Compound, Symmetry, Functional, Volume per atom [Å^3/atom]
Ga4PAs2Sb, P3m1, GGA-PBEsol, 23.4